At the MACE-MPA-0 (machine-learned potential) level, In2GaPAs2 (space group No. 44) shows a lowest optical phonon at the zone centre (negative if imaginary) of 59.96 cm⁻¹.
According to PET-OMat-S (machine-learned potential), Zr6Cr (space group No. 148) has a lowest optical phonon at the zone centre (negative if imaginary) of 67.60 cm⁻¹.
At the rVV10 level, C28H14F2N4 (space group No. 2) shows a lowest optical phonon at the zone centre (negative if imaginary) of 48.35 cm⁻¹.
At the DFT (PBEsol) level, C6H28N6S6Si2 (space group No. 2) shows a lowest optical phonon at the zone centre (negative if imaginary) of 48.10 cm⁻¹, a mean electronic relative permittivity of 3.324 and a long-wavelength refractive index (mean over directions) of 1.823.
According to r2SCAN meta-GGA, dhcp Al has a lowest optical phonon at the zone centre (negative if imaginary) of 96.43 cm⁻¹.
At the SG4 level, K2BaSiSe4 (space group No. 121) shows a lowest optical phonon at the zone centre (negative if imaginary) of -35.13 cm⁻¹, a mean electronic relative permittivity of 4.467, a long-wavelength refractive index (mean over directions) of 2.114 and a birefringence (extraordinary less ordinary index) of 0.117.
According to MACE-MPA-0 (machine-learned potential), Li2YSbS4 (space group No. 119) has a lowest optical phonon at the zone centre (negative if imaginary) of -116.4 cm⁻¹.
At the PET-OMAD-S (machine-learned potential) level, PbSi6CGe6 (space group No. 8) shows a lowest optical phonon at the zone centre (negative if imaginary) of 33.37 cm⁻¹.